Simulation summary

Q: What does DFT (r2SCAN) give for ordered Hf₀.₂Ti₀.₈In (P4/mmm, No. 123)?
A: The average Bader charge of Hf is 0.75 e, the average Bader charge of Ti is 0.88 e and the average Bader charge of In is -0.85 e.